DFT results

With r²SCAN+rVV10 shifted to the HSE06 gap, we obtain for K2CaZn2Se4 (space group C2/m) a photon energy at which the direct absorption coefficient reaches 1 μm⁻¹ of 2.93 eV, a theoretical onset energy in excess of the band gap Eg of 0.15 eV, a photon energy at which the direct absorption coefficient reaches 10 μm⁻¹ of 4.12 eV, a coefficient of direct absorption for 589 nm light of 0.00 per μm and a photovoltaic efficiency limit of a 0.5 μm film from direct optical transitions of 5.0 %.
Calculations on monoclinic Na3Tl3FeBr8 (space group C2/m) with r²SCAN+U+rVV10 shifted to the HSE06 gap yield a photon energy at which the direct absorption coefficient reaches 1 μm⁻¹ of 3.94 eV, a theoretical onset energy in excess of the band gap Eg of 0.43 eV, a photon energy at which the direct absorption coefficient reaches 10 μm⁻¹ of 4.78 eV, a coefficient of direct absorption for 589 nm light of 0.00 per μm and a photovoltaic efficiency limit of a 0.5 μm film from direct optical transitions of 0.2 %.
With r²SCAN shifted to the HSE06 gap, we obtain for monoclinic NaCa2PuO6 (space group P2_1/c) a photon energy at which the direct absorption coefficient reaches 1 μm⁻¹ of 3.51 eV, a theoretical onset energy in excess of the band gap Eg of 0.20 eV, a photon energy at which the direct absorption coefficient reaches 10 μm⁻¹ of 3.69 eV, a coefficient of direct absorption for 589 nm light of 0.00 per μm and a photovoltaic efficiency limit of a 0.5 μm film from direct optical transitions of 1.2 %.
Calculations on rhombohedral Cs3KCdCl6 (space group R-3c) with r²SCAN+rVV10 shifted to the HSE06 gap yield a photon energy at which the direct absorption coefficient reaches 1 μm⁻¹ of 5.79 eV, a theoretical onset energy in excess of the band gap Eg of 0.19 eV, a photon energy at which the direct absorption coefficient reaches 10 μm⁻¹ of 6.25 eV, a coefficient of direct absorption for 589 nm light of 0.00 per μm and a photovoltaic efficiency limit of a 0.5 μm film from direct optical transitions of 0.0 %.
Calculations on Ba2(NO3)(OH)3 (space group P-62m) with r²SCAN shifted to the HSE06 gap yield a photon energy at which the direct absorption coefficient reaches 1 μm⁻¹ of 5.01 eV, a theoretical onset energy in excess of the band gap Eg of 0.44 eV, a photon energy at which the direct absorption coefficient reaches 10 μm⁻¹ of 6.81 eV, a coefficient of direct absorption for 589 nm light of 0.00 per μm and a photovoltaic efficiency limit of a 0.5 μm film from direct optical transitions of 0.0 %.
Calculations on monoclinic C2H9Ag2N2S3Sb (space group Pc) with r²SCAN+rVV10 shifted to the HSE06 gap yield a photon energy at which the direct absorption coefficient reaches 1 μm⁻¹ of 3.22 eV, a theoretical onset energy in excess of the band gap Eg of 0.12 eV, a photon energy at which the direct absorption coefficient reaches 10 μm⁻¹ of 3.30 eV, a coefficient of direct absorption for 589 nm light of 0.00 per μm and a photovoltaic efficiency limit of a 0.5 μm film from direct optical transitions of 2.6 %.
With r²SCAN+rVV10 shifted to the HSE06 gap, we obtain for C18H18N2S2 (space group Cc) a photon energy at which the direct absorption coefficient reaches 1 μm⁻¹ of 3.97 eV, a theoretical onset energy in excess of the band gap Eg of 0.22 eV, a photon energy at which the direct absorption coefficient reaches 10 μm⁻¹ of 4.28 eV, a coefficient of direct absorption for 589 nm light of 0.00 per μm and a photovoltaic efficiency limit of a 0.5 μm film from direct optical transitions of 0.1 %.
Calculations on monoclinic PbZr(PO4)2 (space group C2/m) with r²SCAN shifted to the HSE06 gap yield a photon energy at which the direct absorption coefficient reaches 1 μm⁻¹ of 5.89 eV, a theoretical onset energy in excess of the band gap Eg of 0.16 eV, a photon energy at which the direct absorption coefficient reaches 10 μm⁻¹ of 6.17 eV, a coefficient of direct absorption for 589 nm light of 0.00 per μm and a photovoltaic efficiency limit of a 0.5 μm film from direct optical transitions of 0.0 %.
With r²SCAN shifted to the HSE06 gap, we obtain for tetragonal thorium nitride chloride (space group P4/nmm) a photon energy at which the direct absorption coefficient reaches 1 μm⁻¹ of 4.63 eV, a theoretical onset energy in excess of the band gap Eg of 1.01 eV, a photon energy at which the direct absorption coefficient reaches 10 μm⁻¹ of 4.98 eV, a coefficient of direct absorption for 589 nm light of 0.00 per μm and a photovoltaic efficiency limit of a 0.5 μm film from direct optical transitions of 0.0 %.
With r²SCAN+rVV10 shifted to the HSE06 gap, we obtain for orthorhombic CsNaHgSe2 (space group Cmme) a photon energy at which the direct absorption coefficient reaches 1 μm⁻¹ of 3.22 eV, a theoretical onset energy in excess of the band gap Eg of 0.36 eV, a photon energy at which the direct absorption coefficient reaches 10 μm⁻¹ of 3.60 eV, a coefficient of direct absorption for 589 nm light of 0.00 per μm and a photovoltaic efficiency limit of a 0.5 μm film from direct optical transitions of 2.5 %.
With r²SCAN+U shifted to the HSE06 gap, we obtain for tetragonal uranium(IV) silicate (space group I4_1/amd) a photon energy at which the direct absorption coefficient reaches 1 μm⁻¹ of 3.30 eV, a theoretical onset energy in excess of the band gap Eg of 0.15 eV, a photon energy at which the direct absorption coefficient reaches 10 μm⁻¹ of 5.55 eV, a coefficient of direct absorption for 589 nm light of 0.00 per μm and a photovoltaic efficiency limit of a 0.5 μm film from direct optical transitions of 1.8 %.
With r²SCAN+rVV10 shifted to the HSE06 gap, we obtain for monoclinic C9H9BrO (space group P2_1/c) a photon energy at which the direct absorption coefficient reaches 1 μm⁻¹ of 5.00 eV, a theoretical onset energy in excess of the band gap Eg of 0.02 eV, a photon energy at which the direct absorption coefficient reaches 10 μm⁻¹ of 5.09 eV, a coefficient of direct absorption for 589 nm light of 0.00 per μm and a photovoltaic efficiency limit of a 0.5 μm film from direct optical transitions of 0.0 %.